Simulation summary

vdW-DF2 predicts that a Sb dopant on a Cd site in CdAg2SiS4 (Pmn21) (1 in every 4 substituted) has a computed ε(lowest unoccupied) − ε(highest occupied) of 0.313 eV.
vdW-DF3-opt2 gives the (010) surface of Sn4Au2Pd (C2/m) (10.4 Å thick) (remark: doubtful: it includes the strain energy of another functional's geometry) a γ_surf of 0.94 J/m².
r2SCAN meta-GGA predicts that a Ca dopant on a Mg site (site 2 of 2) in WScMg2O6 (R3) (1 in every 8 substituted) has a lattice parameter along the a axis of 5.239 Å, a unit-cell parameter c of 14.02 Å, a ⟨d⟩ from the doped site to its 6 NNs of 2.302 Å and a change in average atomic volume of 2.114 %.
r2SCAN meta-GGA gives the (10-10) surface of MgYAu2 (P63/mmc) (12.0 Å film) a workfunction of 3.61 eV.
HSE06 hybrid DFT predicts that a neutral La interstitial in La6CN2O3 (C2/m) (36-atom cell, from the pure elements) (remark: doubtful: it includes the strain energy of another functional's geometry) has a formation energy E_f of 6.11 eV.
r2SCAN meta-GGA predicts that the (110) surface of Ga2Mg (I4/mmm) (6.4 Å thick) has a γ_surf of 0.56 J/m².
PBEsol+DMFT predicts that a Cr dopant on a Zn site in wurtzite ZnTe (P63mc) (1 in every 18 substituted) has a largest lasting magnetic moment of any d shell in the paramagnetic regime of 4.291 μB and a max. d-shell μ_inst of 4.374 μB.
PET-OMat-S (machine-learned potential) predicts that TaNbCrFe (P4mm) has a mean atomic volume of 14.6 Å³ per atom.
r2SCAN meta-GGA gives HfLa2 (Immm) a mean density of states in a window of roughly ±0.4 eV centred on E_F of 1.428 states/eV per atom.
r2SCAN+rVV10 predicts that YNi6Ge6 (P6/mmm) has a mean density of states in a window of roughly ±0.4 eV centred on E_F of 0.502 states/eV per atom.
DFT-LDA gives Sn substituting for Zn in stannite Cu2ZnGeSe4 (I-42m) (1 in 4) (remark: doubtful: it includes the strain energy of another functional's geometry) a ΔE_sub of 1.65 eV.
DFT (PBEsol) predicts that the (100) surface of Cu2La2O5 (C2/m) (12.2 Å thick) has a mean density of states in a window of roughly ±0.2 eV centred on E_F of 0.276 states/eV per atom.
r2SCAN+rVV10 gives the (110) surface of TiTaWRu (P4mm) (17.7 Å film) a workfunction of 4.70 eV.
r2SCAN meta-GGA gives a neutral Mo vacancy in MoV2Nb (P4/mmm) (pure-element reservoirs, 32-atom supercell) a formation energy E_f of 3.45 eV.
r2SCAN meta-GGA gives an In dopant on a Pd site (11-fold site) in GaPd6Ca2 (C2/m) (1 in every 24 substituted) a lattice parameter along the a axis of 9.710 Å, a lattice parameter b of 5.690 Å, a unit-cell parameter c of 6.164 Å, an average distance from the impurity site to its closest neighbour of 2.667 Å and a change in average atomic volume of 1.372 %.
r2SCAN meta-GGA predicts that neutral Al on the vanadium site in AlRh6V (P4/mmm) (pure-element reservoirs, 32-atom supercell) has a formation energy E_f of -0.11 eV.
DFT (PBEsol) predicts that La3Au3Zn8 (P-1) has a mean density of states in a window of roughly ±0.4 eV centred on E_F of 0.520 states/eV per atom.
HISS gives a Nb dopant on an In site in CuAu-ordered InCuS2 (1 in every 8 substituted) a computed maximum bandgap in the neighbourhood of the Fermi energy of 1.154 eV and a computed ε(lowest unoccupied) − ε(highest occupied) of 0.858 eV. Experiment gives undoped InCuS2 (tetragonal, I-42d) a band gap of 1.5 eV (direct).
r2SCAN meta-GGA predicts that a Hf dopant on a Ti site (site 2 of 4) in Ga11ZnTi4 (P4mm) (x_Hf = 12.5%) has a lattice parameter along the a axis of 3.846 Å, a unit-cell parameter c of 16.75 Å, a ⟨d⟩ from the doped site to its 12 NNs of 2.852 Å and a change in average atomic volume of 1.190 %.
r2SCAN meta-GGA predicts that OsRbCsO4 (I-4) has a Debye temperature Θ_D from the average sound velocity of 94.40 K.
r2SCAN meta-GGA predicts that In3P2As (P63mc) has a lattice parameter along the a axis of 4.214 Å, a unit-cell parameter c of 20.78 Å, a density ρ of 5.003 g/cm³, an average distance from each atom to its closest neighbor of 2.574 Å and a closest atom–atom distance of 2.563 Å.
MACE-MPA-0 (machine-learned potential) predicts that Mg7Sn (I4/mmm) has a bulk modulus of 39 GPa.
optB88-vdW gives neutral Sb on the Sn site in SnAu2BaSb (I-4m2) (25-site supercell) a mean density of states in a window of roughly ±0.4 eV centred on E_F of 0.402 states/eV per atom.
r2SCAN meta-GGA predicts that Hf2TiSiGe (Cm) has an avg. distance from Si to its 9 NNs of 2.730 Å and an avg. distance from Ge to its 9 NNs of 2.746 Å.